DFT results

- ScIn3AlN5 in Imm2, no. 44, (100) surface, slab thickness = 3.4 Å: MACE-MPA-0 (machine-learned potential) surface energy σ 0.93 J m⁻²
- NbRu3 in P63/mmc, (0001) surface, 4.3 Å film: rev-vdW-DF2 (remark: doubtful: it includes the strain energy of another functional's geometry) surface energy σ 2.56 J m⁻²